First-principles data

1. H-terminated Si(100)-(2×1) (one H per dimer atom), band of the C-H stretch of CH2 bonded to C and N (the higher in wavenumber of 2 such; one mode per cell) at the reacting site after the step Si-H* + Hf(NEtMe)4 → Si-NEtMe* + HfH(NEtMe)3, 1.2 nm² per periodic cell: r2SCAN+rVV10 (remark: the product may have lower forms) average length of the stretching bonds 1.099 Å, Cartesian IFC between the bonded atoms in the bond direction 27.8 eV/Å²
2. α-cristobalite SiO2(101) with 4.9 single silanols per nm², band of the O-H stretch of hydrogen-bonded OH bonded to Hf and Si (one mode per cell) at the reacting site before the step O-HfCl3* + H2S → O-HfCl2(SH)* + HCl (earlier: HfCl4 binds at O-H and loses Cl as HCl), 1.6 nm² cell: r2SCAN+rVV10 average length of the stretching bonds 0.978 Å, Cartesian IFC between the bonded atoms in the bond direction 42.9 eV/Å², HB length (H...O) 2.15 Å